Computed values

Calculations on the (Ag_Zn + Si_Zn) complex in zincite (ZnO) (in the q = +1 charge state) with DFT (r2SCAN) (remark: such values missed their lab check, which had only other elements) yield an initial-state Zn 2p binding-energy shift from the perfect crystal (one atom 3.6 Å from the defect's centre) of 0.78 eV, an initial-state Zn 2p binding-energy shift from the perfect crystal (one atom 4.3 Å from the defect's centre, the 3rd highest in value of 3 sorts there) of 0.09 eV, an initial-state Zn 2p binding-energy shift from the perfect crystal (one atom 4.3 Å from the defect's centre, the 2nd highest in value of 3 sorts there) of 0.15 eV, an initial-state Zn 2p binding-energy shift from the perfect crystal (mean over 3 atoms 4.3 Å from the defect's centre, the highest in value of 3 sorts there) of 0.78 eV, an initial-state Zn 2p binding-energy shift from the perfect crystal (one atom 4.4 Å from the defect's centre) of 0.78 eV and an initial-state Zn 2p binding-energy shift from the perfect crystal (one atom 4.9 Å from the defect's centre, the lower in value of 2 sorts there) of 0.05 eV.